First-principles data

When In2 P1 Sb1 (space group P-4m2) is calculated with PET-MAD-S 1.6+D3(BJ) (machine-learned potential), the Debye temperature from elastic constants is 228.2 K.

When Ti2TaNbRu4 (space group P4/mmm) (1 + 1 superlattice) is calculated with MACE-MPA-0 (machine-learned potential), the mean atomic volume is 15.2 Å³ per atom.

We ran PBE+D3(BJ)-ATM on rutile TiO2 (space group P42/mnm) and found that its formation enthalpy is -3.05 eV/atom. When TiO2 (P42/mnm) is measured, the formation enthalpy is -945 kJ/mol, or -3.26 eV/atom (rutile, 298 K).

We ran GGA-PBE on Ag2 Bi1 Li4 Sb1 (space group P4/nmm) (2 + 2 superlattice) (remark: doubtful: the cells may differ in a second way, such as a distortion that only some of them made, so their differences needn't come from the stated change) and found that its mean atomic volume is 18.7 Å³ per atom.